{"formula": "CuRhAl2", "sg": "P4/mmm", "xc": "r²SCAN+rVV10", "remark": "doubtful: it includes the strain energy of another functional's geometry", "mixing enthalpy with respect to Pm-3m RhAl and Pm-3m CuAl [meV/atom]": -23.27}